Calculated properties

[DFT (PBE)] ZrTaCN (P3m1), -1.5% biaxial strain in the (0001) plane, other dimensions held: density of states N(E) averaged over approximately EF ± 0.2 eV = 0.225 states/eV per atom, mean magnitude of the group velocity on the Fermi surface = 5.436 10⁵ m/s, E_strained − E_unstrained = 11.85 meV per atom, average in-plane normal stress (+ tensile, − compressive) = -10.85 GPa
[DFT (PBE)] GeSi2C2Sn (Cm, #8), -1.5% biaxial strain in the (100) plane: density of states N(E) averaged over approximately EF ± 0.2 eV = 0.110 states/eV per atom, E_strained − E_unstrained = 5.987 meV per atom, average in-plane normal stress (+ tensile, − compressive) = -4.034 GPa
[r2SCAN+rVV10] Hf2ZrSe3Te3 (P3m1, #156), +1% biaxial strain in the (0001) plane, other dimensions held: density of states N(E) averaged over approximately EF ± 0.2 eV = 0.125 states/eV per atom
[DFT-LDA] Ga2NP (P-6m2), on the lattice of Al2NP (remark: doubtful): density of states N(E) averaged over approximately EF ± 0.2 eV = 0.061 states/eV per atom
[DFT (PBEsol)] MnFePtNi (Cmmm) (remark: doubtful): density of states N(E) averaged over approximately EF ± 0.2 eV = 1.226 states/eV per atom, DOS spin polarization near EF = -1.95 %
[DFT (PBEsol)] InAlPBi (R3m) (remark: doubtful): density of states N(E) averaged over approximately EF ± 0.2 eV = 0.032 states/eV per atom
[DFT (PBE)] Zn6InBi (R-3m): density of states N(E) averaged over approximately EF ± 0.2 eV = 0.360 states/eV per atom
[DFT (PBEsol)] TaWRu3Co3 (P4mm, #99), +1.5% biaxial strain in the (001) plane: density of states N(E) averaged over approximately EF ± 0.2 eV = 0.921 states/eV per atom, E_strained − E_unstrained = 6.732 meV per atom, average in-plane normal stress (+ tensile, − compressive) = 5.624 GPa
[DFT (PBEsol)] VWN2 (P-6m2, #187): density of states N(E) averaged over approximately EF ± 0.2 eV = 0.474 states/eV per atom, mean magnitude of the group velocity on the Fermi surface = 4.459 10⁵ m/s
[DFT (PBEsol)] MoSi2-type Hf2Cu, +1.2% uniaxial strain along [001]: density of states N(E) averaged over approximately EF ± 0.2 eV = 0.493 states/eV per atom, mean magnitude of the group velocity on the Fermi surface = 4.136 10⁵ m/s, E_strained − E_unstrained = 0.738 meV per atom, uniaxial tensile stress (negative in compression) = 1.280 GPa
[MS2] BaCaW2S6 (P4/mmm) (remark: doubtful): density of states N(E) averaged over approximately EF ± 0.2 eV = 0.314 states/eV per atom
[DFT (PBE)] SbAlP2 (P-4m2, #115): density of states N(E) averaged over approximately EF ± 0.2 eV = 0.340 states/eV per atom, mean magnitude of the group velocity on the Fermi surface = 4.869 10⁵ m/s
[DFT (PBE)] MnCoPtNi5 (Pmmm): density of states N(E) averaged over approximately EF ± 0.2 eV = 1.249 states/eV per atom, DOS spin polarization near EF = -49.38 %, maximum atom-resolved spin moment = 3.358 μB
[r2SCAN meta-GGA] NaCl-type AlAs: density of states N(E) averaged over approximately EF ± 0.2 eV = 0.352 states/eV per atom, mean magnitude of the group velocity on the Fermi surface = 7.249 10⁵ m/s, Hill shear modulus = 42.80 GPa, isotropic Young's modulus in the Voigt–Reuss–Hill (VRH) scheme = 110.9 GPa, energy difference ΔE with respect to the wurtzite phase = 359.9 meV per atom, polycrystalline Poisson's ratio ν (Hill average) = 0.295; vs experimental value: AlAs (F-43m): shear modulus 44 GPa, Young's modulus 116 GPa; AlAs (zincblende, F-43m): Poisson's ratio 0.3
[DFT (PBEsol)] NbSiC2 (R3m, #160): density of states N(E) averaged over approximately EF ± 0.2 eV = 0.459 states/eV per atom, mean magnitude of the group velocity on the Fermi surface = 3.417 10⁵ m/s
[DFT (PBEsol)] WMoN2 (Pmm2, #25), -2.4% uniaxial strain along [001]: density of states N(E) averaged over approximately EF ± 0.2 eV = 0.501 states/eV per atom, mean magnitude of the group velocity on the Fermi surface = 5.661 10⁵ m/s, E_strained − E_unstrained = 10.16 meV per atom, uniaxial tensile stress (negative in compression) = -13.46 GPa
[DFT-LDA] BaGe (P63/mmc), started as wurtzite: density of states N(E) averaged over approximately EF ± 0.2 eV = 2.530 states/eV per atom, relative energy E_rel (reference: Cmcm structure) = 914.9 meV per atom
[DFT (PBEsol)] Pt3NiGe2Si2 (Pm), +3% biaxial strain in the (100) plane, other dimensions held: density of states N(E) averaged over approximately EF ± 0.2 eV = 0.344 states/eV per atom, E_strained − E_unstrained = 26.63 meV per atom, average in-plane normal stress (+ tensile, − compressive) = 8.780 GPa
[DFT (PBEsol)] alpha-MoB, +3% uniaxial strain along [100]: density of states N(E) averaged over approximately EF ± 0.2 eV = 0.347 states/eV per atom, E_strained − E_unstrained = 12.45 meV per atom, uniaxial tensile stress (negative in compression) = 12.71 GPa
[revTPSS] CeZr (R-3m, #166), +0.5% biaxial strain in the (0001) plane: density of states N(E) averaged over approximately EF ± 0.2 eV = 2.229 states/eV per atom, mean magnitude of the group velocity on the Fermi surface = 2.832 10⁵ m/s
[vdW-DF-cx] In2NP (P-6m2, #187) (remark: doubtful): density of states N(E) averaged over approximately EF ± 0.2 eV = 0.215 states/eV per atom
[r2SCAN meta-GGA] Cs2TaCl6 (Fm-3m, #225): density of states N(E) averaged over approximately EF ± 0.2 eV = 0.968 states/eV per atom, Hill shear modulus = 6.42 GPa, isotropic Young's modulus in the Voigt–Reuss–Hill (VRH) scheme = 16.45 GPa, elastic modulus C11 = 18.66 GPa, elastic modulus C12 = 9.45 GPa, elastic modulus C44 = 8.02 GPa
[PW91] WMoN3F3 (Cm, #8), -2.4% biaxial strain in the (100) plane: density of states N(E) averaged over approximately EF ± 0.2 eV = 0.393 states/eV per atom
[DFT (PBE)] Mn6Ni2CN (P4/mmm, #123): density of states N(E) averaged over approximately EF ± 0.2 eV = 0.633 states/eV per atom, DOS spin polarization near EF = -19.94 %, maximum atom-resolved spin moment = 2.686 μB
[DFT (PBEsol)] La2RuAlO6 (I4/m, #87), +1.5% biaxial strain in the (001) plane: density of states N(E) averaged over approximately EF ± 0.2 eV = 0.413 states/eV per atom, DOS spin polarization near EF = -83.23 %, maximum atom-resolved spin moment = 0.707 μB, E_strained − E_unstrained = 5.063 meV per atom, average in-plane normal stress (+ tensile, − compressive) = 4.728 GPa
[BLYP] ZrMoS4 (P-6m2, #187), on the lattice of TiMoS4 (remark: doubtful): density of states N(E) averaged over approximately EF ± 0.2 eV = 0.151 states/eV per atom
[PBE+D4] In3PNSb (Imm2): density of states N(E) averaged over approximately EF ± 0.2 eV = 0.239 states/eV per atom
[PBE+D3(BJ)] Bi2O2Te (I4/mmm, #139): density of states N(E) averaged over approximately EF ± 0.2 eV = 0.047 states/eV per atom
[DFT (PBE)] Ge2SiC (Pmm2, #25), at 9 GPa: density of states N(E) averaged over approximately EF ± 0.2 eV = 0.136 states/eV per atom
[DFT (PBE)] Ti2TaPd3Si3 (Amm2, #38), +4.5% shear strain between [010] and [100]: density of states N(E) averaged over approximately EF ± 0.2 eV = 0.499 states/eV per atom, E_strained − E_unstrained = 11.11 meV per atom, shearing stress (τ) = 5.180 GPa
[DFT (PBE)] fcc Pt: density of states N(E) averaged over approximately EF ± 0.2 eV = 1.893 states/eV per atom, mean magnitude of the group velocity on the Fermi surface = 4.003 10⁵ m/s, polarization-averaged intraband plasma energy = 8.445 eV, direction-averaged ρλ = 3.617 10⁻¹⁶ Ω m²; vs experimental value: plasma energy 5.1 eV
[DFT (PBEsol)] FeNi3B4 (Cm, #8), +0.75% shear strain between [010] and [001]: density of states N(E) averaged over approximately EF ± 0.2 eV = 0.387 states/eV per atom, DOS spin polarization near EF = 19.59 %, maximum atom-resolved spin moment = 0.434 μB, E_strained − E_unstrained = 0.219 meV per atom, shearing stress (τ) = 1.191 GPa